Computed values

Calculations on In2BiSb (space group No. 11) (biaxial ε_∥ = -0.75%, (100) plane) with DFT-PBEsol yield an a-axis lattice constant of 4.880 Å, a b of 4.837 Å, a unit cell dimension c of 9.602 Å, a mass per unit volume of 8.212 g cm⁻³, a mean NN distance of 3.038 Å and a shortest center-to-vertex distance in the Sb coordination polyhedron of 3.016 Å. Calculations on NiSiP2 (space group No. 115) (atomic ordering with C222 symmetry) with DFT-r2SCAN yield an a-axis lattice constant of 3.693 Å, a unit cell dimension c of 4.911 Å, a mass per unit volume of 3.712 g cm⁻³ and a mean NN distance of 2.205 Å. Calculations on HgF (space group No. 139) (1 GPa) with HSE06+D3 yield an a-axis lattice constant of 3.676 Å, a mass per unit volume of 9.834 g cm⁻³ and a ΔV/V of -3.548 %. As measured, HgF (I4/mmm) at ambient pressure has a density of 8.73 g/cm³ (given as specific gravity). As measured, HgF (calomel type (D3_1), I4/mmm) at ambient pressure has a = 3.66, c = 10.9 Å. Calculations on Cu4Ag3Sn3 (space group No. 156) (biaxial ε_∥ = -1.5%, (0001) plane) with DFT-r2SCAN yield an a-axis lattice constant of 4.128 Å, a unit cell dimension c of 12.53 Å, a mass per unit volume of 8.387 g cm⁻³, a mean NN distance of 2.566 Å, a shortest center-to-vertex distance in the Cu coordination polyhedron of 2.429 Å and a longest Cu bond length in the first coordination shell of 2.755 Å. Calculations on CuGeO3 (space group P21/c) (+3% biaxial strain in the (001) plane) with DFT-r2SCAN yield an a-axis lattice constant of 5.020 Å, a b of 6.935 Å, a unit cell dimension c of 6.151 Å, a mass per unit volume of 5.728 g cm⁻³, a mean NN distance of 1.840 Å and a shortest center-to-vertex distance in the O coordination polyhedron of 1.792 Å. As measured, unstrained CuGeO3 (Pmma) has a density of 5.11 g/cm³. With DFT-PBEsol, we obtain for MgCdY6Al4 (space group No. 123) an a-axis lattice constant of 3.578 Å, a unit cell dimension c of 22.18 Å, a mass per unit volume of 4.549 g cm⁻³ and a mean NN distance of 3.108 Å. Calculations on Sr5CaCd4 (space group P4/mmm) (-1% biaxial strain in the (001) plane) with DFT-r2SCAN yield an a-axis lattice constant of 4.012 Å, a unit cell dimension c of 22.18 Å, a mass per unit volume of 4.315 g cm⁻³, a mean NN distance of 3.520 Å, a shortest center-to-vertex distance in the Ca coordination polyhedron of 4.012 Å and a longest Ca bond length in the first coordination shell of 4.156 Å. Calculations on Co9Cu5 (space group No. 38) (biaxial ε_∥ = +1.2%, (001) plane) with DFT-PBEsol yield an a-axis lattice constant of 4.066 Å, a b of 17.41 Å, a unit cell dimension c of 4.292 Å, a mass per unit volume of 9.272 g cm⁻³, a mean NN distance of 2.453 Å and a shortest center-to-vertex distance in the Cu coordination polyhedron of 2.459 Å. Calculations on Co2NiSi2 (space group No. 156) with DFT-PBEsol yield an a-axis lattice constant of 3.557 Å, a unit cell dimension c of 11.24 Å, a mass per unit volume of 6.274 g cm⁻³ and a mean NN distance of 2.281 Å. With DFT-r2SCAN, we obtain for Sc3Pt2In (space group P4/mmm) an a-axis lattice constant of 3.330 Å, a unit cell dimension c of 10.52 Å, a mass per unit volume of 9.107 g cm⁻³ and a mean NN distance of 2.877 Å. Calculations on CsScMnI6 (space group No. 149) (biaxial ε_∥ = -1.5%, (0001) plane) with DFT-PBEsol yield an a-axis lattice constant of 7.208 Å, a unit cell dimension c of 8.891 Å, a mass per unit volume of 4.127 g cm⁻³, a mean NN distance of 2.950 Å, a shortest center-to-vertex distance in the Mn coordination polyhedron of 2.842 Å and a longest Mn bond length in the first coordination shell of 2.842 Å. With DFT-r2SCAN, we obtain for Pd3InSn2 (space group P-6m2) (at 2 GPa) an a-axis lattice constant of 5.589 Å, a unit cell dimension c of 4.471 Å, a mass per unit volume of 9.220 g cm⁻³, a mean NN distance of 2.762 Å, a shortest center-to-vertex distance in the Sn coordination polyhedron of 2.754 Å and a longest Sn bond length in the first coordination shell of 2.795 Å. Calculations on Ti2VTe4 (space group P-1) with DFT-PBEsol yield an a-axis lattice constant of 3.700 Å, a b of 6.802 Å, a unit cell dimension c of 7.323 Å, a mass per unit volume of 6.884 g cm⁻³, a mean NN distance of 2.700 Å and a shortest center-to-vertex distance in the Ti coordination polyhedron of 2.694 Å. Calculations on V4CuTe8 (space group F-43m) with DFT-r2SCAN yield an a-axis lattice constant of 10.98 Å, a mass per unit volume of 6.454 g cm⁻³ and a mean NN distance of 2.622 Å. Calculations on Al3B3N4As2 (space group No. 156) (biaxial ε_∥ = -1.5%, (0001) plane) with r2SCAN+rVV10 yield an a-axis lattice constant of 2.905 Å, a unit cell dimension c of 18.04 Å, a mass per unit volume of 4.020 g cm⁻³, a mean NN distance of 1.757 Å, a shortest center-to-vertex distance in the As coordination polyhedron of 1.940 Å and a longest As bond length in the first coordination shell of 2.016 Å. With DFT-HSE06, we obtain for Ge3Si3N8 (space group R3) (-1.5% uniaxial strain along [0001]) an a-axis lattice constant of 9.371 Å, a unit cell dimension c of 5.647 Å, a mass per unit volume of 4.805 g cm⁻³, a mean NN distance of 1.754 Å, a shortest center-to-vertex distance in the N coordination polyhedron of 1.721 Å and a longest N bond length in the first coordination shell of 1.842 Å.